Calculated properties

Formula, Space group, System, Theory, Remark, Result
InGaZnO4 (indium gallium zinc oxide), "P2/m, No. 10", "Li at the Zn position adjacent to H in an interstitial position, cations ordered, energetically most favourable configuration at each charge", DD-r²SCAN, not checked against measurements, "relaxation volume (charge state +1, electron reservoir at the VBM) 3.3 Å^3; relaxation volume in charge state +1 with the Fermi level at the conduction band minimum 7.0 Å^3"
4H-carborundum, -, "Mo at the Si position, lowest-energy configuration for each charge state", HSE06, not checked against measurements, "relaxation volume (charge state +1, electron reservoir at the VBM) 5.8 Å^3; relaxation volume in charge state +1 with the Fermi level at the conduction band minimum 6.1 Å^3; slope of defect formation energy vs. (001) biaxial tensile strain, charge state +1, Fermi level at VBM -223 meV/%; strain sensitivity of the defect formation energy under [100] uniaxial tensile stress, signed minimum over orientations (q = +1, Fermi level at VBM) -95 meV/%; formation energy change per unit tensile strain under [100] uniaxial stress, highest value over orientations, q = +1, EF at the valence band maximum -74 meV/%"
Ge, Fd-3m, "Ti on Ge's site at the extrinsic stacking fault on (111), charge 0", r²SCAN (VASP), -, relaxation volume far from the fault 7.1 Å^3
α-quartz silicon(IV) oxide, -, "Ag in an interstitial position, lowest-energy configuration for each charge state", r²SCAN, not checked against measurements, "relaxation volume (charge state +2, electron reservoir at the VBM) 9.2 Å^3; relaxation volume in charge state +2 with the Fermi level at the conduction band minimum 39.0 Å^3"
AlAs (aluminium arsenide), -, "H in an interstitial position, in the lowest-energy configuration along its migration path", PBEsol, not checked against measurements, "relaxation volume (charge state -1, electron reservoir at the VBM) -1.0 Å^3; relaxation volume in charge state -1 with the Fermi level at the conduction band minimum 2.8 Å^3"
wurtzite GaN, P63mc, "Ge on Ga's site next to a vacancy of Ga, in its lowest form at each charge", HSE06, not checked against measurements, "relaxation volume (charge state -2, electron reservoir at the VBM) 2.2 Å^3; relaxation volume in charge state -2 with the Fermi level at the conduction band minimum -10.0 Å^3; slope of defect formation energy vs. (001) biaxial tensile strain, charge state -2, Fermi level at VBM -9 meV/%; strain sensitivity of the defect formation energy under [100] uniaxial tensile stress, signed minimum over orientations (q = -2, Fermi level at VBM) -6 meV/%; formation energy change per unit tensile strain under [100] uniaxial stress, highest value over orientations, q = -2, EF at the valence band maximum -2 meV/%"
Si2N2O (disilicon dinitride oxide), "Cmc21, No. 36", "Al in an interstitial position, in the lowest-energy configuration along its migration path", HSE06, not checked against measurements, "relaxation volume (charge state +1, electron reservoir at the VBM) 10.1 Å^3; relaxation volume in charge state +1 with the Fermi level at the conduction band minimum 19.4 Å^3"
MnP-type NiSi, Pnma, Ga on Si's site, r²SCAN, not checked against measurements, "Ω_rel 2.3 Å^3; dE_f/dε for biaxial strain in the (001) plane, tension positive -11 meV/%; dE_f/dε (uniaxial stress ∥ [100], tensile ε > 0) -13 meV/%"
θ-aluminum(III) oxide, -, "Li in an interstitial position, in the lowest-energy configuration along its migration path", PBEsol, not checked against measurements, "relaxation volume (charge state +1, electron reservoir at the VBM) 6.7 Å^3; relaxation volume in charge state +1 with the Fermi level at the conduction band minimum 13.8 Å^3"
W (wolfram), "Im-3m, No. 229", substitutional B (B_W) in the off-centre configuration, r²SCAN, -, relaxation volume V_rel calculated with a supercell of 216 lattice sites -4.6 Å^3; nearest defect atom–W distance 2.35 Å; off-center displacement of the B defect atom 0.78 Å; net atomic charge of the B defect atom from Bader analysis -0.78 e
VSi2, P6222, Si vacancy, r²SCAN, -, relaxation volume V_rel calculated with a supercell of 243 lattice sites -2.0 Å^3; d_min(vacancy–Si) 2.33 Å
HfO2, Pca21, "interstitial B, in the lowest form on its migration path", r²SCAN, a rival form or path lies close; not checked against measurements, "relaxation volume (charge state -1, electron reservoir at the VBM) 6.8 Å^3; relaxation volume in charge state -1 with the Fermi level at the conduction band minimum 5.1 Å^3"